Formula & Case & Functional & Remark & Result \\
\hline
N substituting for one Al atom at a depth of 2.3 Å in Al-terminated θ-CuAl$_{2}$(001) & N shifts off the site during geometry optimization & RPBE on rescaled rev-vdW-DF2 geometries & the same calculation in rev-vdW-DF2 missed its lab check on pure metals; metastable, as a structure with a displaced host atom lies lower & ΔE$_{sub}$ (N from NH$_{3}$(g) − 3/2 H$_{2}$(g), Al to Al(s)) 1.42 eV \\
Ti in place of one Si atom 4.5 Å below the Si-terminated hexagonal MoSi2(10-11) surface & - & rev-vdW-DF2 & this method missed its lab check on pure metals & reaction energy ΔE for host + Ti(s) → Ti-substituted host + Si(s) 0.49 eV \\
H in place of one Ti atom 4.7 Å below the Si-terminated C54-TiSi2(111) surface & axes a < b < c, H sits at the side of the vacancy, whose formation is included & RPBE on rescaled rev-vdW-DF2 geometries & the same calculation in rev-vdW-DF2 missed its lab check on pure metals; the clean surface is partly reconstructed & substitution energy (H taken from gaseous ½ H2, Ti returned to solid Ti) 3.91 eV \\
Ga-doped Mo(100) (one substitutional dopant, site 1.4 Å below the surface) & - & RPBE on rescaled rev-vdW-DF2 geometries & the same calculation in rev-vdW-DF2 missed its lab check on pure metals & ΔE$_{sub}$ (Ga from GaH$_{3}$(g) − 3/2 H$_{2}$(g), Mo to Mo(s)) -0.76 eV \\